DFT results

hcp Ru (space group P63/mmc), V substituting for Ru, 6.25% V by GGA-PBEsol -> density of states within about 0.4 eV of the Fermi energy 0.817 states/eV per atom
Nb3S4 (space group P63/m) by WC -> density of states within about 0.4 eV of the Fermi energy 0.448 states/eV per atom
Mo2Ru4CuAl (space group #166) by r2SCAN+D3(BJ)+SOC (remark: doubtful: it includes the strain energy of another functional's geometry) -> E_f -0.18 eV per atom
ZnAl2O4 spinel, aluminum-site platinum, 1 in 8 by GGA-PBEsol (remark: doubtful) -> calculated largest Eg near the Fermi energy 1.469 eV
V5Si3 (space group I4/mcm), (101) surface, 4.2 Å film by GGA-PBEsol -> γ_surf 2.57 J/m²
SrPdAu4 (space group #187) by vdW-DF3-opt2 (remark: doubtful) -> density of states within about 0.4 eV of the Fermi energy 0.268 states/eV per atom
BeHgS2 (space group #160), (11-20) slab, 5.6 Å film by HSE -> mean NN distance 2.147 angstrom, slab thickness d between the centres of the outermost atoms 4.381 angstrom, minimum atomic pair distance r_min 2.021 angstrom
Nb5WMn4 (space group #123) by HSE -> calculated bandgap energy 0.00 eV
TaTi3Si2Ge2 (space group #25), neutral tantalum-on-germanium antisite defect (site 1 of 2), 32-atom cell by GGA-PBEsol -> density of states within about 0.4 eV of the Fermi energy 0.657 states/eV per atom
Mg3Zn4O7 (space group Imm2), La substituting for Mg (site 2 of 2), 1 in 6 by MS-B86bl (remark: doubtful: it includes the strain energy of another functional's geometry) -> substitution energy E_sub -0.06 eV
Ca2Cu3AlGe4 (space group P-4m2), neutral Ge-on-Cu antisite (8-fold site), 30-atom cell by r²SCAN -> maximum displacement of a host atom from its unrelaxed position 0.141 angstrom
GeSi12C3 (space group #1), neutral silicon-site vacancy (site 6 of 12), 32-atom cell, from the pure elements by DFT-LDA (remark: doubtful: it includes the strain energy of another functional's geometry) -> E_form 1.87 eV